Calculated properties

Compound & Space group & Case & Method & Remark & Result \\
\hline
YAgAl & P-6m2 & (11-20) surface, 4.6 Å film & r²SCAN+D3(BJ)-ATM & doubtful: the cells may differ in a second way, such as a distortion that only some of them made, so their differences needn't come from the stated change & work function 3.7 eV \\
Li2UBr6 & P-31c & sheet, 2 layers & HISS & not the ground state & net moment 0.2 μB per atom \\
CsNaPo & #129 & - & rSCAN & - & energy of formation -1.1 eV per atom \\
Sc5CoZn4 & #123 & - & SOGGA & - & density of states within about 0.4 eV of the Fermi level 0.782 states/eV per atom; spin polarisation near the Fermi level 0.76 %; largest spin moment on one atom 0.761 μB \\
Rh4Co(110) slab & #87 & 4.2 Å film & DFT-PBEsol & - & net moment 0.9 μB per atom \\
Rh4Ni(001) slab & #139 & 18.2 Å film & r²SCAN+rVV10 & - & work function 5.3 eV \\
ordered Ga0.4Al0.6N & #139 & Zn-for-Al substitution (Zn_Al) (site 1 of 2), 1 in 15 & DFT (LDA) & doubtful & net spin moment of the cell 0.000 μB; largest spin moment on one atom 0.000 μB \\
TiIrZn2(110) slab & #216 & 8.6 Å film & r²SCAN+SOC & - & calculated band gap 0.0 eV \\
potassium tribromide (KBr3) & #166 & neutral Br vacancy (V_Br) (4-fold site), 32-atom cell & DFT (r2SCAN) & - & net spin moment of the cell 1 μB; largest spin moment on one atom 0.426 μB \\
BaAgBi(100) slab & #129 & 5.0 Å film & hybrid DFT (HSE06) & - & calculated band gap 0.4 eV \\
Ba4LaO5 & I4 & (100) surface, 8.5 Å film & hybrid DFT (HSE06) & doubtful: it includes the strain energy of another functional's geometry & surface energy 0.3 J/m² \\
LaIr2GeSi & I4mm & (100) surface, 8.3 Å film & hybrid DFT (HSE06) & - & density of states within about 0.2 eV of the Fermi level 0.284 states/eV per atom \\
Hf3RhCo2Al3(10-10) slab & #189 & 17.8 Å film & hybrid DFT (HSE06) & - & density of states within about 0.2 eV of the Fermi level 0.508 states/eV per atom \\
TlHgInCl6 & #149 & - & LAK & doubtful: it includes the strain energy of another functional's geometry & energy of formation -1.2 eV per atom \\
Ga6P5As & #157 & C-for-P substitution (C_P) (site 1 of 2), 1 in 15 & mBEEF & - & calculated widest gap near the Fermi level 1.655 eV; calculated gap between filled and empty levels 0.000 eV \\
BaSr2In3 & - & (101) surface slab, about 8 Å thick ({310} on the underlying cubic axes), with Al for the outermost In & HSE12s & doubtful & work function 2.9 eV \\